r2SCAN+rVV10 run on CsThAgPo3 (Cmmm, #65) finished: energy cost of the most favourable interchange of two atoms of different species = 1.97 eV
DFT (r2SCAN) run on C14 MoBe2 (P63/mmc), elements: metals finished: energy cost of the most favourable interchange of two atoms of different species = 3.97 eV
DFT (r2SCAN) run on Zr4Ni2In5 (P2/m) (remark: another defect is cheaper) finished: energy cost of the most favourable interchange of two atoms of different species = 1.97 eV
DFT-PBEsol run on Ba3Ge4 (P42/mnm), elements: metals (remark: another defect is cheaper) finished: energy cost of the most favourable interchange of two atoms of different species = 2.70 eV